Simulation summary

HSEsol run on MgZnSc₄N₄F₄ (space group No. 216) (remark: doubtful: it includes the strain energy of another functional's geometry) finished: ΔH_mix relative to MgSc₂N₂F₂ (F4̄3m) and ZnSc₂N₂F₂ (F4̄3m) = -61.01 meV atom⁻¹